β-trisilicon tetranitride [P63/m], P atom occupying a Si lattice site, Cs geometry, charge q = -1 / RPBE at r2SCAN's lattice (remark: further local modes may be missing) / ⟨d(P–N)⟩ over 3 N neighbors of the defect P: 1.765 Å